According to LDA, a neutral Se-on-S antisite (site 5 of 5) in Mo4S5SeTe2 (P3m1) (36-atom cell) has a computed HOMO-LUMO energy gap ΔE_HL of 0.000 eV.
According to r2SCAN, Al substituting for Ti (site 1 of 2) in HfZrTi2Se8 (Pmm2) (1 in 4) has a computed HOMO-LUMO energy gap ΔE_HL of 0.000 eV.
At the r²SCAN+rVV10 level, P substituting for C in C (Fmmm) (1 in 48) shows a computed HOMO-LUMO energy gap ΔE_HL of 0.000 eV.
According to r²SCAN+rVV10, a neutral In-on-P antisite (In_P) (site 2 of 2) in In3Ga3P2Sb4 (P2) (simulation box of 24 atoms) has a computed HOMO-LUMO energy gap ΔE_HL of 0.000 eV.
At the LDA level, In at the Cd position (In_Cd) (next to 1 S and 3 Se) in HgCd2S2Se (P3m1) (site fraction 1/8) shows a computed HOMO-LUMO energy gap ΔE_HL of 0.000 eV.
According to HSE06, P at the Ge position (P_Ge) in ordered Si0.5Ge0.5 (P3m1) (site fraction 1/18) (remark: doubtful: the step to a band edge, which was taken from another method's bands, may not hold here) has a computed HOMO-LUMO energy gap ΔE_HL of 0.067 eV.
According to PBEsol, ordered Ga0.5Al0.5Sb (P3m1) has a computed HOMO-LUMO energy gap ΔE_HL of 0.160 eV.
According to PBEsol, zinc manganese oxide (I41/amd) (remark: not the ground state) has a computed HOMO-LUMO energy gap ΔE_HL of 0.089 eV.